Task: estimate the DFT-r2SCAN result for an O atom (bonded to 1 In, 1 Ga and 1 Zn; to 2 In and 1 Ga without the defect; 2.49 Å from the defect) at interstitial H (charge -1; as H on metal; nearest metals In at 1.8 Å, In at 1.8 Å, Ga at 2.7 Å, Ga at 3.1 Å and In at 3.2 Å) in amorphous-phase InGaZnO$_4$ (remark: such values missed their lab check; a learned potential made the glass; usually not the lowest form at this charge).
Answer: quadrupole coupling C_Q of ¹⁷O 4.45 MHz and field-gradient asymmetry η 0.73

Task: estimate the DFT-HSE06 result for C on O's site in rutile SnO2 (P42/mnm) (in its lowest form at each charge) (remark: not checked against measurements).
Answer: lowest principal value of the elastic dipole (positive if it expands the crystal) (charge +2, Fermi level at the valence band top) 1.1 eV, middle principal value of the elastic dipole (positive if it expands the crystal) (charge +2, Fermi level at the valence band top) 8.0 eV and highest principal value of the elastic dipole (positive if it expands the crystal) (charge +2, Fermi level at the valence band top) 20.9 eV

Task: estimate the DFT-r2SCAN result for Pca2₁ ZrO$_2$ with 12.5% Er on cation sites, compensated by vacancies on 3.12% of O sites (stress-free, one quasi-random Zr28Er4O62 cell) (remark: not checked against measurements; a more distorted form of the stress-free polar phase is lower).
Answer: Hill bulk modulus 202 GPa and Hill shear modulus 90 GPa

Q: What does HSE06 on r²SCAN geometries give for bulk SnO$_2$ (P42/mnm) in which H substitutes for 2.08 mol% of the O (dopant density 1.1×10²¹ cm⁻³) (periodic array of neutral dopants, at the undoped r2SCAN lattice, no spin-orbit coupling) (remark: not checked against measurements)?
A: The number of free electrons per dopant is 1 and the calculated band gap of the undoped host is 2.828 eV.

Task: estimate the DFT-r2SCAN result for Pt on Si's site in diamond cubic Si (Fd-3m) (charge +1, 1 unpaired electron) (remark: rough, as its electronic state depends on the k-points).
Answer: displacement of Pt from the lattice site 0.07 Å

Task: estimate the DFT-HSE06 result for As on Sb's site in rhombohedral Sb2Te3 (R-3m) (with the pure elements as reservoirs) (remark: an unsure finite-size correction; not checked against measurements).
Answer: formation energy with Fermi level in mid gap 0.47 eV, most stable charge with Fermi level in mid gap 0.00 e and formation energy with Fermi level at valence band top (charge 0) 0.47 eV

Task: estimate the DFT-HSE06 result for rhenium replacing hafnium in monoclinic HfO$_2$ (net spin 2 μB at charge +1 and 3 μB at charge 0) (remark: a lower electronic state was found; the host also self-traps holes; such barriers missed their lab check, and real ones can be far lower).
Answer: Marcus capture barrier (hole capture at charge 0) 0.32 eV

Task: estimate the optB88-vdW on rev-vdW-DF2 geometries result for an ordered monolayer of the thiol C11H24OS (R-SH → RS* + ½ H2, R = 11-hydroxyundecyl) on adsorbate-free Cu(111) surface (remark: not checked against measurements; without the metal adatoms that real thiolates bind; a small difference, which magnifies errors).
Answer: reaction energy per added molecule (on going from 3.64 to 4.55 per nm², negative if favourable) -2.4 eV and reaction energy per added molecule (on going from 4.55 to 5.21 per nm², negative if favourable) -2.7 eV

Q: What does ωB97M-V//ωB97X-D3(BJ) give for gaseous PCl (name: phosphorus monochloride) (remark: not checked against measurements)?
A: The vertical ionization energy is 9.18 eV, the adiabatic ionization energy is 9.03 eV, the vertical electron affinity is 1.01 eV, the adiabatic electron affinity is 1.18 eV and the anion vertical detachment energy is 1.31 eV.

Q: What does RPBE//rev-vdW-DF2 give for the reaction RhCp(CO)2(g) + 1/2 chd(g) → Rh(s) + 1/2 C6H6(g) + CpH(g) + 2 CO(g) (chd: 1,3-cyclohexadiene) (remark: this method missed its lab check, putting depositions too far uphill)?
A: The electronic reaction energy is 1.22 eV, the reaction free energy with each gas at 1 bar (200 °C) is -0.25 eV, the reaction free energy with each gas at 1 bar (300 °C) is -0.52 eV and the reaction free energy with each gas at 1 bar (400 °C) is -0.79 eV.

Task: estimate the PBEsol ΔSCF on r²SCAN+rVV10 geometries result for a surface Pt atom (bonded to 9 Pt, and to Mo of the adsorbate; 0.1 Å above the adsorbate-free surface's top heavy atom; one of 2 alike) beside the adsorbed product of the step MoO2Cl2 → MoOCl2* + O* on bare Pt(111) slab (coverage 0.94 per nm²) (remark: its lab check passed, but had no case like this; the program warned about the relaxation's electronic state; the product may have lower forms).
Answer: core-level Pt 4f7/2 binding energy (from the Fermi level, calibrated to one measured line) 71.25 eV and core-level Pt 4f7/2 binding-energy shift (relative to the substrate's own line) 0.19 eV

Q: What does rev-vdW-DF2 give for Al(Me-amd)I adsorbed on Al/Co-terminated CoAl(110) (Me-amd: N,N'-dimethylacetamidinate) (remark: a bond is so stretched that an adsorbate may be little more than its pieces)?
A: The shortest bond from adsorbate Al to surface Co is 2.26 Å, the shortest bond from adsorbate Al to surface Al is 2.86 Å, the shortest bond from adsorbate I to surface Co is 2.59 Å, the shortest bond from adsorbate I to surface Al is 3.06 Å, the Al-N bond length within the adsorbate is 1.93 Å and the longest C-N bond length within the adsorbate is 1.45 Å.

Q: What does rev-vdW-DF2//r²SCAN+rVV10 give for the reaction O-HfCl3* + H2O2 → O-HfCl2(OOH)* + HCl (co-reactant's ligand exchange; following O-H* + HfCl4 → O-HfCl3* + HCl; the grafted Hf is bonded to one O and one OH of the surface) on α-cristobalite SiO2(101) with 4.9 single silanols per nm² (1.63 nm² cell) (remark: r2SCAN+rVV10 missed its lab check on barriers)?
A: The activation barrier (from the adsorbed state) is 0.80 eV, the transition-state energy (relative to the separated reactants) is -0.10 eV, the reverse barrier (from the adsorbed products) is 0.05 eV and the overall barrier (largest rise from any state to a later one, desorption included) is 0.93 eV.

Q: What does a collision-limit estimate on ωB97M(2)//PBE0-D3(BJ) give for the gas-phase reaction ZnFCl → ZnCl + F (remark: not checked against measurements)?
A: The log10 of an upper bound on the high-pressure rate constant in s⁻¹ (200 °C) is -38.4, the log10 of an upper bound on the high-pressure rate constant in s⁻¹ (300 °C) is -28.8 and the log10 of an upper bound on the high-pressure rate constant in s⁻¹ (400 °C) is -22.0.

Q: What does HSE06 + Boltzmann transport with a constant mean free path give for WNiP$_2$ (P6$_3$/mmc) (r2SCAN structure) (remark: not checked against measurements)?
A: The transverse orbital magnetoresistance Δρ/ρ (averaged over three axes, with field times mean free path at 100 T nm) is 1.4 %, the transverse orbital magnetoresistance Δρ/ρ (averaged over three axes, with field times mean free path at 1000 T nm) is 71 %, the longitudinal orbital magnetoresistance Δρ/ρ (averaged over three axes, with field times mean free path at 100 T nm) is 0.68 % and the longitudinal orbital magnetoresistance Δρ/ρ (averaged over three axes, with field times mean free path at 1000 T nm) is 16 %.

Task: estimate the r²SCAN-D4/SMD//B3LYP-D4 result for B-O bond cleavage in [BF$_2$(OH)-OH]⁻ by HF in aqueous solution (3 further explicit waters, etchant at 1 mol/L, dissociative path) (remark: this method missed its lab check; rough, as its top isn't a saddle).
Answer: Gibbs energy barrier at 25 °C (largest rise from the reactants or any minimum reached first) 55.4 kJ/mol and log10 of the Eyring rate per bond in s⁻¹ (25 °C, 1 mol/L of etchant) 3.1

Task: estimate the LDA on r²SCAN+rVV10 geometries result for a t-Hf$_{0.5}$Zr$_{0.5}$O$_2$ (101) slab in vacuum (P42/nmc, 5 cation layers) (indexed on a 3.6 × 3.6 × 5.2 Å cell, Hf and Zr in alternate planes, at -3% biaxial strain, bare) (remark: not checked against measurements).
Answer: surface energy (mean of both faces, relative to the equally strained crystal) 1.16 J/m2, energy relative to the bulk monoclinic (P21/c) phase without strain 427.0 meV per cation, energy of the equally strained crystal that it was cut from relative to the bulk monoclinic (P21/c) phase without strain 119.7 meV per cation and vacuum level at the polarization's positive face minus that at its negative face -0.52 eV

Task: estimate the r²SCAN-D4//ωB97X-D3(BJ) result for the gas-phase ligand-exchange reaction SiBr$_4$ + Al(CH$_3$)$_2$Cl → SiBr$_3$Cl + Al(CH$_3$)$_2$Br (remark: not checked against measurements).
Answer: reaction enthalpy at 298 K -4.8 kJ/mol

Q: What does DFT-r2SCAN give for an In atom (bonded to 6 O; to 5 O without the defect; 2.61 Å from the defect) at interstitial H (charge -1; as a hydroxyl; nearest metals In at 2.6 Å, In at 2.7 Å, In at 3.0 Å, In at 3.1 Å and In at 3.2 Å) in amorphous-phase In$_2$O$_3$ (remark: such values missed their lab check, which had only other elements; a learned potential made the glass; it may ionize in a larger cell; metals trap two of the electrons, and in HSE06 such forms are almost never as stable as charge +1; includes a lasting rearrangement of the glass)?
A: The quadrupole coupling C_Q of ¹¹⁵In is 123 MHz and the field-gradient asymmetry η is 0.44.

Task: estimate the DFT-r2SCAN result for an O atom (bonded to 3 In and 1 Zn at 1.93 to 2.28 Å) (the higher in coupling of 2 such) in In-Ga-Zn oxide (amorphous, 5:1:3 metal atomic ratio) (defect-free, quenched sample 1) (remark: such values missed their lab check; a learned potential made the glass).
Answer: quadrupole coupling C_Q of ¹⁷O 1.99 MHz and field-gradient asymmetry η 0.88

Task: estimate the scalar-relativistic r²SCAN result for an isolated pair of neutral Sc and Re atoms (lowest electronic state found, the interaction energy over the bare nuclei's repulsion) (remark: not checked against measurements).
Answer: screening function (0.7 Å apart) 0.0198, screening function (0.8 Å apart) 0.0131 and screening function (0.9 Å apart) 0.00864

Q: What does DFT-r2SCAN give for an O atom (of a hydroxyl; neighbours Ga at 1.91 Å (which has 4 O), Zn at 1.92 Å (4 O); H at 0.988 Å; 0.99 Å from the defect) at interstitial H (charge +1; as a hydroxyl; nearest metals Zn at 2.2 Å, Ga at 2.5 Å, Ga at 2.8 Å, Zn at 2.8 Å and In at 3.0 Å) in In-Ga-Zn oxide (amorphous, 3:1:2 metal atomic ratio) (remark: not checked against measurements; a learned potential made the glass; without the cell's charged background, about 0.2 eV higher per unit of positive charge; with the core hole its sign may differ)?
A: The initial-state O 1s binding-energy shift (relative to its element's mean in the defect-free film) is 0.89 eV and the initial-state O 1s binding-energy shift (relative to the same atom without the defect) is 0.49 eV.

Task: estimate the r²SCAN+rVV10 result for the reaction HBpin → B(pin)* + H* (HBpin = pinacolborane) on W(110) (clean surface) (1.13 nm² cell) (remark: not checked against measurements).
Answer: reaction energy (from the separated reactants to the adsorbed products) -2.46 eV

Q: What does r²SCAN-D4//ωB97X-D3(BJ) give for the gas-phase dissociative ionization e⁻ + Mo(O)EtCl → Mo(O)Et + Cl⁺ + 2 e⁻ (remark: not checked against measurements; a ground state's spin is unsure)?
A: The thermochemical threshold energy at 0 K is 17.59 eV.